First-principles data

- N_O defect near the interface between amorphous SiO$_{2}$ and the amorphous InGaZnO$_{4}$ beneath it, 1.3 Å from interface 1 on the amorphous InGaZnO$_{4}$ side: DFT-HSE06 (remark: one site in one model; the glass itself may hold the carrier; this method missed its lab check) thermodynamic charge-state transition energy (0/-1) measured from the valence band top of amorphous InGaZnO$_{4}$ 2.16 eV